Ni7O8 in Fm-3m, gap: HSE06, wavelength: 589, thickness: 500 | r2SCAN+U with independent particles and HSE06's gap | high-frequency dielectric constant ε_∞ in the independent-particle approximation 5.49